Task: estimate the DFT (r2SCAN) result for neutral C in an interstitial position (C_i) in B2 SiRu (32-atom supercell, Ru-rich conditions).
Answer: formation energy 3.94 eV

Q: What does DFT (LDA) give for a neutral Sn vacancy (VSn) in rock salt SnTe (32-atom supercell, Sn-rich conditions) (remark: doubtful: it includes the strain energy of another functional's geometry)?
A: The formation energy is 1.26 eV.

Q: What does SevenNet-l3i5 (machine-learned potential) give for a neutral Ti vacancy (VTi) in TiZrN2 [Pmmn, No. 59] (pure-element reservoirs, 32-atom supercell)?
A: The formation energy is 3.28 eV.

Q: What does SevenNet-0 (machine-learned potential) give for a neutral Al vacancy (VAl) (site 2 of 3) in Al3GaZn2O8 [Cm, No. 8] (pure-element reservoirs, 28-atom supercell)?
A: The formation energy is 10.22 eV.

Task: estimate the r2SCAN+SOC result for neutral H in an interstitial position (H_i) in Ga3Sb2As [Imm2, No. 44] (pure-element reservoirs, 30-atom supercell) (remark: doubtful: it includes the strain energy of another functional's geometry).
Answer: formation energy 1.66 eV

Task: estimate the rSCAN result for a neutral S vacancy (VS) (site 1 of 3) in H3AlS3 [P212121, No. 19] (pure-element reservoirs, 28-atom supercell) (remark: doubtful: it includes the strain energy of another functional's geometry).
Answer: formation energy 1.65 eV

Task: estimate the DFT-PBEsol result for a neutral O vacancy (next to 2 Ge and 1 Ti) in TiSnGe2O8 [Cmmm] (24-atom cell, from the pure elements).
Answer: formation energy 4.42 eV

Task: estimate the r2SCAN+rVV10 result for a neutral P vacancy (VP) (site 2 of 3) in Nb3Ta2P5 [P-6m2, No. 187] (pure-element reservoirs, 30-atom supercell) (remark: doubtful: it includes the strain energy of another functional's geometry).
Answer: formation energy 4.01 eV

Task: estimate the PET-OMat-S (machine-learned potential) result for a neutral Sn vacancy (VSn) (site 1 of 2) in Sn2GeSiO8 [P2, No. 3] (pure-element reservoirs, 48-atom supercell).
Answer: formation energy 10.30 eV

Q: What does DFT-PBEsol give for a neutral In-on-Nb antisite in Nb3In [Pm-3n] (32-atom cell, In-rich)?
A: The formation energy is -0.10 eV.

Q: What does MACE-MPA-0 (machine-learned potential) give for a neutral Se vacancy (VSe) (site 2 of 2) in Cd2SeS [P-4m2, No. 115] (pure-element reservoirs, 24-atom supercell)?
A: The formation energy is 2.51 eV.

Q: What does PET-OMat-S (machine-learned potential) give for a neutral C vacancy (VC) (next to 1 Si and 3 Sn) in SnSiC2 [P3m1, No. 156] (pure-element reservoirs, 36-atom supercell)?
A: The formation energy is 0.49 eV.